1. hydroxylated α-cristobalite SiO2(101) (single silanols, 4.9 OH/nm²), band of the antisymmetric Si-O stretch of O bonded to two Si (one mode per cell) at the reacting site before the step O-SiMe3* + Sn(NMe2)4 → O-Sn(NMe2)3* + SiMe3(NMe2) (earlier: SiMe3(NMe2) binds at O-H and loses NMe2 as HNMe2), 1.6 nm² surface cell: GGA-PBEsol (remark: not checked against measurements; rough, from few k-points) in-plane infrared intensity I_x + I_y per cell 15 km/mol